Computed values

Cd₄SnS₅ (I4/mmm), (110) surface plane, 10.9 Å thick | r2SCAN+SOC | electron affinity: 4.27 eV
Ga₃Al₂N₃P₂ (R3m), (112̄0) surface plane, 5.1 Å thick | r2SCAN meta-GGA | electron affinity: 4.13 eV
CdHfF₆ (Fm3̄m), (001) surface plane, 8.4 Å thick | optPBE-vdW | electron affinity: 4.87 eV
KZnSb (P6̄m2), (112̄0) surface plane, 9.0 Å thick | HSEsol | electron affinity: 2.55 eV
KLaS₂ (R3̄m), (112̄0) surface plane, 8.5 Å thick | DFT-LDA | electron affinity: 2.24 eV
Ca5ZnO6 (C2/m), (010) surface, 10.0 Å film | vdW-DF3-opt2 | electron affinity: 2.04 eV
Li₄SrBi₂ (R3̄m), (101̄0) surface plane, 6.9 Å thick | GGA-PBEsol | electron affinity: 3.15 eV
BiInS₃ (Pnma), (001) surface plane, 13.0 Å thick | r2SCAN+SOC | electron affinity: 4.54 eV
KAuC₂ (P4/mmm), (110) surface plane, 12.0 Å thick | TPSS | electron affinity: 2.75 eV
Mn₂GeBr₆ (C2/m), two-dimensional (2D) nanosheet, number of layers: 1 | rMS-RPBEl | electron affinity: 3.54 eV
Sr2OTe (Cmcm), (110) surface, 12.2 Å film | HISS+SOC | electron affinity: 2.27 eV
ordered PtS₁.₅Se₀.₅, two-dimensional (2D) nanosheet | WC | electron affinity: 4.48 eV
InGaSe2 (C2/m), sheet, 1 layer | HSE12 | electron affinity: 3.73 eV
ordered W₀.₅Mo₀.₅SeTe (Cm), two-dimensional (2D) nanosheet, number of layers: 1 | rVV10 | electron affinity: 3.98 eV
Ag₂HgGeS₂Te₂ (Fmm2), (110) surface plane, 12.0 Å thick | r2SCAN meta-GGA | electron affinity: 4.26 eV
Ta₂Cr₂O₁₁ (R3̄m), two-dimensional (2D) nanosheet, 2 monolayers | r2SCAN+rVV10 | electron affinity: 6.48 eV
RbScTe₂ (R3̄m), (112̄0) surface plane, 6.4 Å thick | HISS | electron affinity: 2.67 eV
RbKCdO2 (I4mm), (110) surface, 11.3 Å film | HLE17 | electron affinity: 2.57 eV
ZrPS (P4/nmm), (100) surface, 7.1 Å film | r2SCAN meta-GGA | electron affinity: 4.56 eV
SbTeCl (P3m1), sheet, 2 layers | r2SCAN+D3(BJ) (remark: doubtful) | electron affinity: 6.22 eV
Sr₂AuN (P2₁/m), (110) surface plane, 8.9 Å thick | HISS | electron affinity: 1.80 eV
SrAgTaS₄ (P2₁/m), (100) surface plane, 11.8 Å thick | rev-vdW-DF2 | electron affinity: 4.24 eV
PbS₂, (010) surface slab, with a thickness of about 10 Å | HSE06 hybrid DFT | electron affinity: 3.19 eV
LuBiO₃ (Pnma), (100) surface plane, 9.1 Å thick | r2SCAN meta-GGA | electron affinity: 3.16 eV